Simulation summary

Formula & Case & Theory & Remark & Result \\
\hline
amorphous Ta2O5 & interstitial O, mean over sites & DFT-r2SCAN & the same calculation in HSE06 failed its lab check; a learned potential made the glass & (+/0) donor level above the valence band 1.03 eV; (0/−) acceptor level above the valence band 1.49 eV; (−/2−) double acceptor level above the valence band 0.90 eV; (0/2−) transition level above the valence band 1.20 eV; (+/2−) transition level above the valence band 1.14 eV \\
non-crystalline Si$_{26.7}$Ba$_{7.6}$Y$_{3.8}$O$_{51.9}$N$_{9.9}$ & - & r2SCAN+rVV10 & a learned potential made the glass & mass density (ρ) 3.56 g cm⁻³ \\